[r²SCAN+rVV10] Ru(0001), with a quarter layer of O in hcp hollows (2×2), HfCl4 adsorbed on a full inhibitor layer of (dimethylamino)trimethylsilane (bound by SiMe3(NMe2) → SiC3H9* + C2H6N*; 1.1 per nm²), 1.76 nm² cell (remark: the inhibitors move aside, over an unknown barrier): shortest distance from the molecule's Cl to the surface's Ru = 2.46 angstrom, shortest distance from the molecule's Hf to the surface's Ru = 2.78 angstrom, shortest distance from the molecule's Hf to the surface's O = 2.06 angstrom, height of the precursor Hf atom above the topmost heavy atom of the undisturbed layer = -1.4 angstrom, net charge of the adsorbed molecule by Bader charge analysis = -0.15 e